Calculated properties

crystal	system	theory	remark	polymorph energy of the bulk from which the slab was cut, measured from the monoclinic (P21/c) bulk [meV per cation]
Pca2_1 HfO2 (001) slab in vacuum (2 cation layers)	c as the polar axis, 1 O²⁻ taken from the negative surface and placed on the positive one per 1×2 cell of area 52 Å², polarity that of the as-cut slab	r²SCAN+rVV10	not checked against measurements	44.8
Pca2_1 ZrO2 (111) slab in vacuum (5 cation layers)	top and bottom surfaces each with 4 NH replacing oxygen per 46 Å² cell, polar direction c	PBEsol on r²SCAN+rVV10 geometries	not checked against measurements	52.3